Calculated properties

Crystal & Symmetry & Functional & Result \\
\hline
Ta$_{2}$V$_{3}$Mo & R$\bar{3}$m, rhombohedral & DFT-r2SCAN & V$_{zz}$(Ta) -2.07 ×10²¹ V/m²; asymmetry parameter η of the Ta EFG tensor 0.00; Ta quadrupolar coupling magnitude 159 MHz; highest nuclear quadrupole resonance frequency of tantalum 34.0 MHz; V$_{zz}$(V) 1.82 ×10²¹ V/m²; asymmetry parameter η of the V EFG tensor 0.43 \\
La$_{3}$Pt$_{8}$Al & R3m, rhombohedral & DFT-r2SCAN & DOS at E$_{F}$ 0.62 per eV per atom \\